Compound	Space group	System	Theory	Remark	Result
SnSSe	P63mc	neutral Sn-on-Se antisite, 24-atom cell, from the pure elements	r2SCAN-L	doubtful: it includes the strain energy of another functional's geometry	formation energy 1.6 eV
ordered Sn0.5Ge0.5Se2	C2/c	-	N12	doubtful: the gap is so narrow that the bands may be inverted	hole mass (harmonic mean over directions) 0.411 m_e
CuIrNiS4	Imma	Rh-for-Ir substitution, 1 of 4 replaced	PET-MAD-S 1.6 (machine-learned potential)	-	substitution energy -0.3 eV
ordered Hf0.5Zr0.5S1.75Se0.25	Cm	two-dimensional structure, 1-layer-thick film	HSE12	doubtful: the k-mesh, or the interpolation on it, may be too coarse	ionization energy 7.0 eV
Ba3NbTi2O9	P-3m1	neutral O vacancy (next to 1 Nb and 1 Ti), 30-atom cell	PBEsol	-	density of states within about 0.4 eV of the Fermi level 0.307 states/eV per atom
nevskite (BiSe)	P-3m1	Cd substituting for Bi (site 2 of 3), 1 in 18	r2SCAN+D3(BJ)	doubtful: the moment doesn't fit the electron count, so bands are partly filled on this k-mesh	calculated gap between filled and empty levels 0.000 eV
Sr2Zn3Al5	P-4m2	neutral Al-on-Zn antisite (4-fold site), 30-atom cell	PBEsol	-	density of states within about 0.4 eV of the Fermi level 0.329 states/eV per atom
AgAu2Zn	R-3m	-	r2SCAN	-	density of states within about 0.2 eV of the Fermi level 0.245 states/eV per atom; mean Fermi velocity 12.11 10⁵ m/s
ordered HfSb0.25As0.25P0.5(11-20)	P-6m2	thickness t = 7.4 Å	PBEsol	-	surface energy 1.8 J/m²
Fe5Co2Pt2Ni	P4mm	-	PBEsol	without LO-TO splitting	highest zone-center phonon 276 cm⁻¹
AlHf2Nb	P4/mmm	neutral Al vacancy defect, vs. pure elements, 32 atoms/cell	HSE06	doubtful: it includes the strain energy of another functional's geometry	formation energy 3.0 eV
AsS2Sb2	C2/m	Au-for-Sb substitution (3-fold site), 1 of 12 replaced	HSE06+D3(BJ)	doubtful	calculated widest gap near the Fermi level 0.322 eV
Zn2HgS3	Cmc21	-	PBEsol	-	electron effective mass 0.12 electron masses
Al2Ga2N3P	Pm	-	SevenNet-l3i5 (machine-learned potential)	-	longitudinal speed of sound in a polycrystal 6.905 km/s; transverse speed of sound in a polycrystal 3.706 km/s; elastic Debye temperature 523.2 K
Se8Sn2TaZr	P2/m	-	r2SCAN+D3(BJ)	-	lattice constant a 9.092 Å; lattice constant b 3.720 Å; lattice constant c 9.148 Å; density 6.147 g/cm³; mean distance to the nearest neighbour 2.645 Å; β of the conventional cell 94.82 °
Cu2Se4V	P-42m	-	r2SCAN+D3(BJ)	-	volume 23 Å³ per atom
ordered ZrS1.5Se0.5	-	two-dimensional structure	r2SCAN+D3(BJ)-ATM	-	electron affinity 5.3 eV
stillwellite-type BO5PSr	-	neutral O vacancy defect (next to 1 B and 1 P), vs. pure elements, 24 atoms/cell	PBEsol	-	formation energy 4.9 eV
VNi2Zn	P4/mmm	(110) surface, 3.6 Å film	LDA	-	calculated band gap 0.0 eV
NbW4S8Se2	Cm	-	SG4	doubtful: it includes the strain energy of another functional's geometry	formation energy -0.9 eV per atom
Al8Ni	I4/mmm	Ga-for-Al substitution (next to 11 Al and 1 Ni), 1 of 24 replaced	PBEsol	-	density of states within about 0.4 eV of the Fermi level 0.415 states/eV per atom
BC8 Si	-	Mg on a lattice site, 1 of 64 replaced	PBEsol	-	substitution energy 0.9 eV
BaO5PbSr2	P-42m	-	MS1	-	formation energy -2.1 eV per atom
V2MoO6	P42/mnm	(001) surface, 4.1 Å film	HSEsol	-	calculated band gap 0.0 eV